formula, case, functional, remark, result
breaking of the Si–H bond in Si(OH)2F-H by aqueous OH⁻, "explicit solvation by 3 further H2O, 1 mol dm⁻³ etchant, by an associative mechanism", ωB97M-V/C-PCM//B3LYP-D4, this method missed its lab check, "Gibbs energy of the reactant complex relative to the separated reactants (25 °C) -26.3 kJ/mol; Gibbs energy of the first transition state relative to the separated reactants (Si-O forms, 25 °C) 13.8 kJ/mol; Gibbs energy of the first intermediate relative to the separated reactants (adduct, 25 °C) -26.2 kJ/mol; Gibbs energy of the second transition state relative to the separated reactants (Si-H breaks, 25 °C) 20.1 kJ/mol; Gibbs energy of the second intermediate relative to the separated reactants (with the bond broken and a new group on the center, 25 °C) -7.7 kJ/mol; Gibbs energy of the product complex relative to the separated reactants (25 °C) -111.9 kJ/mol"
scission of the In-N bond in [In(OH)3-NH2]⁻ (a model cluster for InN in alkaline media) by OH⁻ in aqueous solution, "hydrolysis reaction, 3 additional explicit waters, etchant concentration 1 mol/L", ωB97M-V/C-PCM//B3LYP-D4, this method missed its lab check; continuum solvation is poor at so high a charge; includes the metal's uptake of water; the metal may hold too few waters, "Gibbs energy of the reactant complex relative to the separated reactants (25 °C) -23.4 kJ/mol; Gibbs energy of the transition state relative to the separated reactants (In-N breaks, 25 °C) -6.4 kJ/mol; Gibbs energy of the product complex relative to the separated reactants (25 °C) -19.7 kJ/mol"
cleavage of the Si–N bond of the silicon nitride cluster model Si(NH2)2F-NHSiH3 by HCl in aqueous solution, "3 additional explicit water molecules, 1 M preassociated etchant, associative pathway", ωB97M-V/SMD//B3LYP-D4, this method missed its lab check, "Gibbs energy of the reactant complex relative to the separated reactants (25 °C) -19.4 kJ/mol; Gibbs energy of the first transition state relative to the separated reactants (Si-O forms, 25 °C) 0.0 kJ/mol; Gibbs energy of the first intermediate relative to the separated reactants (adduct, 25 °C) -32.6 kJ/mol; Gibbs energy of the second transition state relative to the separated reactants (H transfer, 25 °C) -1.0 kJ/mol; Gibbs energy of the second intermediate relative to the separated reactants (adduct, 25 °C) -25.4 kJ/mol; Gibbs energy of the third transition state relative to the separated reactants (H transfer, 25 °C) -20.6 kJ/mol"
reaction of water with Si(SiH3)3-F (a cluster model for silicon previously etched with a halogen) that breaks the Si-F bond in aqueous solution, "3 additional explicit water molecules, pure water, associative mechanism", ωB97M-V/SMD//B3LYP-D4, this method missed its lab check, "Gibbs energy of the reactant complex relative to the separated reactants (25 °C) 15.3 kJ/mol; Gibbs energy of the intermediate relative to the separated reactants (adduct, 25 °C) 73.1 kJ/mol; Gibbs energy of the second transition state relative to the separated reactants (Si-F breaks and 2 H transfers, 25 °C) 77.9 kJ/mol; Gibbs energy of the product complex relative to the separated reactants (25 °C) 29.2 kJ/mol"
F⁻-induced rupture of the Ge–Ge bond in the model SiGe cluster Ge(SiH3)2(OH)-GeH3 in water, "with 3 extra water molecules treated explicitly, 1 mol L⁻¹ etchant, direct pathway involving no adduct", ωB97M-V/C-PCM//B3LYP-D4, this method missed its lab check, "Gibbs energy of the reactant complex relative to the separated reactants (25 °C) 28.3 kJ/mol; Gibbs energy of the intermediate relative to the separated reactants (with the bond broken and a new group on the center, 25 °C) 96.6 kJ/mol; Gibbs energy of the second transition state relative to the separated reactants (H transfer, 25 °C) 119.3 kJ/mol; Gibbs energy of the product complex relative to the separated reactants (25 °C) 41.0 kJ/mol"
F⁻-induced Si–H bond scission in the SiGe model cluster Si(GeH3)(SiH3)2–H in water, "explicit solvation by 3 further H2O, 1 mol dm⁻³ etchant, by an associative mechanism", LC-ωPBE-D3(BJ)/SMD//B3LYP-D4, this method missed its lab check, "Gibbs energy of the reactant complex relative to the separated reactants (25 °C) 35.5 kJ/mol; Gibbs energy of the first transition state relative to the separated reactants (Si-F forms, 25 °C) 70.3 kJ/mol; Gibbs energy of the intermediate relative to the separated reactants (adduct, 25 °C) 63.6 kJ/mol; Gibbs energy of the second transition state relative to the separated reactants (Si-H breaks and H transfer, 25 °C) 136.2 kJ/mol; Gibbs energy of the product complex relative to the separated reactants (25 °C) 12.9 kJ/mol"
"SiF3-OSi(OH)3 + OH⁻ + N(CH3)4⁺ reaction (aqueous, Si-O cleavage, SiO2 cluster model)", "3 additional explicit water molecules, 1 M preassociated etchant, associative pathway", ωB97M-V/C-PCM//B3LYP-D4, this method missed its lab check, "Gibbs energy of the reactant complex relative to the separated reactants (25 °C) -42.6 kJ/mol; Gibbs energy of the first transition state relative to the separated reactants (Si-O forms and H transfer, 25 °C) -36.4 kJ/mol; Gibbs energy of the first intermediate relative to the separated reactants (adduct, 25 °C) -105.7 kJ/mol; Gibbs energy of the second transition state relative to the separated reactants (Si-O forms, 25 °C) -65.6 kJ/mol; Gibbs energy of the second intermediate relative to the separated reactants (adduct, 25 °C) -75.0 kJ/mol; Gibbs energy of the third transition state relative to the separated reactants (3 H transfers, 25 °C) -27.3 kJ/mol"
splitting of Si(OH)3-OH at its Si-O bond by NH3 with water as the solvent, "explicit solvation by 3 further H2O, 1 mol dm⁻³ etchant, by an associative mechanism", LC-ωPBE-D3(BJ)/SMD//B3LYP-D4, this method missed its lab check, "Gibbs energy of the reactant complex relative to the separated reactants (25 °C) 14.8 kJ/mol; Gibbs energy of the first transition state relative to the separated reactants (Si-N forms, 25 °C) 59.6 kJ/mol; Gibbs energy of the first intermediate relative to the separated reactants (adduct, 25 °C) 42.0 kJ/mol; Gibbs energy of the second intermediate relative to the separated reactants (adduct, 25 °C) 108.0 kJ/mol; Gibbs energy of the product complex relative to the separated reactants (25 °C) 44.6 kJ/mol"
breaking of the silicon-silicon bond in SiH(SiH3)2-SiH3 (a molecular model of silicon) by HF under aqueous conditions, "with 3 extra water molecules treated explicitly, 1 mol L⁻¹ etchant, direct pathway involving no adduct", ωB97M-V/C-PCM//B3LYP-D4, this method missed its lab check, "Gibbs energy of the reactant complex relative to the separated reactants (25 °C) 38.4 kJ/mol; Gibbs energy of the transition state relative to the separated reactants (Si-F forms, Si-Si breaks and 3 H transfers, 25 °C) 129.0 kJ/mol; Gibbs energy of the product complex relative to the separated reactants (25 °C) -39.2 kJ/mol"
the aqueous cleavage of the Si-C bond of Si(OSiH3)(OH)2-CH3 (a cluster model of a low-k organosilicate) by OH⁻, "3 further explicit waters, etchant at 1 mol/L, associative path", LC-ωPBE-D3(BJ)/SMD//B3LYP-D4, this method missed its lab check, "Gibbs energy of the reactant complex relative to the separated reactants (25 °C) -0.7 kJ/mol; Gibbs energy of the first transition state relative to the separated reactants (Si-O forms and H transfer, 25 °C) 62.9 kJ/mol; Gibbs energy of the intermediate relative to the separated reactants (adduct, 25 °C) 35.1 kJ/mol; Gibbs energy of the second transition state relative to the separated reactants (Si-C breaks and H transfer, 25 °C) 137.8 kJ/mol; Gibbs energy of the product complex relative to the separated reactants (25 °C) -94.2 kJ/mol"
aqueous cleavage of the Si-Si bond of SiH3-SiH3 (a cluster model of silicon) by HF with acetic acid, "direct mechanism with no adduct intermediate, 3 additional explicit waters, preformed etchant complex at 1 mol/L", ωB97M-V/SMD//B3LYP-D4, this method missed its lab check, "Gibbs energy of the reactant complex relative to the separated reactants (25 °C) 28.7 kJ/mol; Gibbs energy of the transition state relative to the separated reactants (Si-F forms, Si-Si breaks and 4 H transfers, 25 °C) 103.1 kJ/mol; Gibbs energy of the product complex relative to the separated reactants (25 °C) -65.0 kJ/mol"
Si-Si bond cleavage in SiH2(OH)-SiH2F (a cluster model of silicon) by OH⁻ in aqueous solution, "explicit solvation by 3 further H2O, 1 mol dm⁻³ etchant, by an associative mechanism", r²SCAN-D4/SMD//B3LYP-D4, this method missed its lab check, "Gibbs energy of the reactant complex relative to the separated reactants (25 °C) -18.1 kJ/mol; Gibbs energy of the first transition state relative to the separated reactants (Si-O forms and H transfer, 25 °C) 27.5 kJ/mol; Gibbs energy of the first intermediate relative to the separated reactants (adduct, 25 °C) -12.2 kJ/mol; Gibbs energy of the second transition state relative to the separated reactants (Si-Si breaks, 25 °C) 19.3 kJ/mol; Gibbs energy of the second intermediate relative to the separated reactants (with the bond broken and a new group on the center, 25 °C) -14.4 kJ/mol; Gibbs energy of the third transition state relative to the separated reactants (H transfer, 25 °C) -20.2 kJ/mol"
"B–O hydrolysis (cluster: B(OH)2-OB(OH)2, model for: B2O3, reagent and solvent: water)", "3 additional explicit water molecules, pure water, associative mechanism", LC-ωPBE-D3(BJ)/SMD//B3LYP-D4, this method missed its lab check, "Gibbs energy of the reactant complex relative to the separated reactants (25 °C) 11.4 kJ/mol; Gibbs energy of the first transition state relative to the separated reactants (B-O forms, 25 °C) 41.9 kJ/mol; Gibbs energy of the first intermediate relative to the separated reactants (adduct, 25 °C) 29.7 kJ/mol; Gibbs energy of the second intermediate relative to the separated reactants (adduct, 25 °C) 42.9 kJ/mol; Gibbs energy of the third intermediate relative to the separated reactants (adduct, 25 °C) 46.3 kJ/mol; Gibbs energy of the fourth transition state relative to the separated reactants (B-O breaks, 25 °C) 49.0 kJ/mol"
water-induced Ge–H bond scission in the Ge(GeH3)(OH)2–H cluster model of Ge in aqueous media, "3 additional explicit water molecules, pure water, associative mechanism", LC-ωPBE-D3(BJ)/SMD//B3LYP-D4, this method missed its lab check, "Gibbs energy of the reactant complex relative to the separated reactants (25 °C) 12.3 kJ/mol; Gibbs energy of the intermediate relative to the separated reactants (adduct, 25 °C) 104.8 kJ/mol; Gibbs energy of the second transition state relative to the separated reactants (Ge-H breaks and H transfer, 25 °C) 151.4 kJ/mol; Gibbs energy of the product complex relative to the separated reactants (25 °C) -0.9 kJ/mol"
aqueous cleavage of the Hf-N bond of Hf(NH2)3-NHHf(NH2)3 (a cluster model of a nitrogen-rich nitride of Hf) by HF2⁻, "3 additional explicit waters, etchant concentration 1 mol/L, via initial coordination of the entering group to the metal", r²SCAN-D4/SMD//B3LYP-D4, "this method missed its lab check; includes the metal's uptake of water; the metal may hold too few waters; forms with a further bridge, which can be much lower, were left out", "Gibbs energy of the reactant complex relative to the separated reactants (25 °C) -326.5 kJ/mol; Gibbs energy of the first intermediate relative to the separated reactants (with the bond whole and a new group other than water on the metal, 25 °C) -392.3 kJ/mol; Gibbs energy of the second transition state relative to the separated reactants (Hf-F forms, 25 °C) -346.6 kJ/mol; Gibbs energy of the second intermediate relative to the separated reactants (with the bond whole and a new group other than water on the metal, 25 °C) -413.5 kJ/mol; Gibbs energy of the third transition state relative to the separated reactants (H transfer, 25 °C) -406.6 kJ/mol; Gibbs energy of the third intermediate relative to the separated reactants (with the bond whole and a new group other than water on the metal, 25 °C) -417.6 kJ/mol"
Si–O bond cleavage in Si(OSiH3)(OH)F-OSiH3 (a cluster model of SiO2) by OH⁻ in aqueous solution, "explicit solvation by 3 further H2O, 1 mol dm⁻³ etchant, by an associative mechanism", LC-ωPBE-D3(BJ)/SMD//B3LYP-D4, this method missed its lab check, "Gibbs energy of the reactant complex relative to the separated reactants (25 °C) -24.4 kJ/mol; Gibbs energy of the first transition state relative to the separated reactants (Si-O forms, 25 °C) 39.9 kJ/mol; Gibbs energy of the intermediate relative to the separated reactants (adduct, 25 °C) -21.1 kJ/mol; Gibbs energy of the second transition state relative to the separated reactants (Si-O breaks, 25 °C) 17.1 kJ/mol; Gibbs energy of the product complex relative to the separated reactants (25 °C) -20.0 kJ/mol"
aqueous-phase oxidation of the germanium–silicon bond in GeH2(SiH3)-SiH3 (a model cluster for SiGe) using H2O2 as the oxidant along with HF, "3 more explicit waters, c(etchant) = 1 mol/L, etchant preassembled, oxidation in one step", ωB97M-V/SMD//B3LYP-D4, this method missed its lab check, "Gibbs energy of the reactant complex relative to the separated reactants (25 °C) 30.4 kJ/mol; Gibbs energy of the transition state relative to the separated reactants (Ge-O forms, Si-O forms, Ge-Si breaks, O-O breaks and 4 H transfers, 25 °C) 118.4 kJ/mol; Gibbs energy of the product complex relative to the separated reactants (25 °C) -402.9 kJ/mol"
aqueous oxidation of the Ge-Ge bond of GeH3-GeH3 (a cluster model of germanium) by H2O2, "oxidation by a one-step mechanism, 1 mol dm⁻³ etchant, 3 explicit water molecules added", r²SCAN-D4/SMD//B3LYP-D4, this method missed its lab check, "Gibbs energy of the reactant complex relative to the separated reactants (25 °C) 28.8 kJ/mol; Gibbs energy of the transition state relative to the separated reactants (2 Ge-O bonds form, Ge-Ge breaks, O-O breaks and 4 H transfers, 25 °C) 113.6 kJ/mol; Gibbs energy of the product complex relative to the separated reactants (25 °C) -326.8 kJ/mol"
wet-chemical step in which aqueous OH⁻ breaks the Si-F bond on post-halogen-etch silicon (modeled as the cluster SiH(SiH3)2-F), "explicit solvation by 3 further H2O, 1 mol dm⁻³ etchant, by an associative mechanism", ωB97M-V/SMD//B3LYP-D4, this method missed its lab check, "Gibbs energy of the reactant complex relative to the separated reactants (25 °C) 33.8 kJ/mol; Gibbs energy of the intermediate relative to the separated reactants (adduct, 25 °C) -20.7 kJ/mol; Gibbs energy of the second transition state relative to the separated reactants (Si-F breaks, 25 °C) -12.1 kJ/mol; Gibbs energy of the product complex relative to the separated reactants (25 °C) -31.8 kJ/mol"
oxidative reaction of H2O2 with the Si–H bond of Si(GeH3)(SiH3)2–H (a molecular model of SiGe) in aqueous medium, "oxidation by a one-step mechanism, 1 mol dm⁻³ etchant, 3 explicit water molecules added", PBE0-D3(BJ)/SMD//B3LYP-D4, this method missed its lab check, "Gibbs energy of the reactant complex relative to the separated reactants (25 °C) 30.3 kJ/mol; Gibbs energy of the transition state relative to the separated reactants (Si-O forms, H-O forms, Si-H breaks, O-O breaks and 4 H transfers, 25 °C) 141.1 kJ/mol; Gibbs energy of the product complex relative to the separated reactants (25 °C) -378.6 kJ/mol"
B–O hydrolysis by H2O(l) in borosilicate glass modeled as the B(OH)F–OSi(OH)3 cluster, "3 additional explicit water molecules, pure water, associative mechanism", r²SCAN-D4/SMD//B3LYP-D4, this method missed its lab check, "Gibbs energy of the reactant complex relative to the separated reactants (25 °C) 2.4 kJ/mol; Gibbs energy of the first transition state relative to the separated reactants (B-O forms, 25 °C) 16.2 kJ/mol; Gibbs energy of the first intermediate relative to the separated reactants (adduct, 25 °C) -4.6 kJ/mol; Gibbs energy of the second intermediate relative to the separated reactants (adduct, 25 °C) 0.5 kJ/mol; Gibbs energy of the third intermediate relative to the separated reactants (adduct, 25 °C) 12.4 kJ/mol; Gibbs energy of the fourth transition state relative to the separated reactants (B-O breaks, 25 °C) 24.1 kJ/mol"
H2SO4 attack on a Ga(OH)2(H2O)-OGa(OH)2(H2O) cluster representing Ga2O3 with Ga–O bond rupture in aqueous medium, "with 3 extra waters treated explicitly, 1 mol L⁻¹ preassembled etchant, metal first coordinates the incoming group", ωB97M-V/C-PCM//B3LYP-D4, "this method missed its lab check; includes the metal's uptake of water; the metal may hold too few waters; forms with a further bridge, which can be much lower, were left out", "Gibbs energy of the reactant complex relative to the separated reactants (25 °C) -37.2 kJ/mol; Gibbs energy of the first transition state relative to the separated reactants (Ga-O forms, 25 °C) -26.7 kJ/mol; Gibbs energy of the intermediate relative to the separated reactants (with the bond whole and a new group other than water on the metal, 25 °C) -90.3 kJ/mol; Gibbs energy of the second transition state relative to the separated reactants (Ga-O breaks, 25 °C) -23.0 kJ/mol; Gibbs energy of the product complex relative to the separated reactants (25 °C) -46.4 kJ/mol"
aqueous cleavage of the Ge-Si bond of Ge(OSiH3)3-SiH3 (a cluster model of SiGe under its native oxide) by HF, "with 3 extra water molecules treated explicitly, 1 mol L⁻¹ etchant, direct pathway involving no adduct", r²SCAN-D4/SMD//B3LYP-D4, this method missed its lab check, "Gibbs energy of the reactant complex relative to the separated reactants (25 °C) 25.7 kJ/mol; Gibbs energy of the transition state relative to the separated reactants (Ge-F forms, Ge-Si breaks and 4 H transfers, 25 °C) 168.1 kJ/mol; Gibbs energy of the product complex relative to the separated reactants (25 °C) 2.3 kJ/mol"
aqueous oxidation of the Si-Si bond of Si(OSiH3)3-SiH3 (a cluster model of silicon under its native oxide) by peracetic acid, multistep oxidation in 1 M etchant with 3 extra explicit solvent waters, r²SCAN-D4/SMD//B3LYP-D4, this method missed its lab check, "Gibbs energy of the reactant complex relative to the separated reactants (25 °C) 26.7 kJ/mol; Gibbs energy of the intermediate relative to the separated reactants (adduct, 25 °C) 57.2 kJ/mol; Gibbs energy of the second transition state relative to the separated reactants (Si-O forms, Si-Si breaks, O-O breaks and 2 H transfers, 25 °C) 46.8 kJ/mol; Gibbs energy of the product complex relative to the separated reactants (25 °C) -507.2 kJ/mol"